[GLLB-SC] Ge2Sc2Te5 (P-3m1), at a pressure of 4 GPa: hole mass (harmonic mean over directions) = 0.210 m_e
[revPBE] InN6Sc4Y (C2): hole mass (harmonic mean over directions) = 0.453 m_e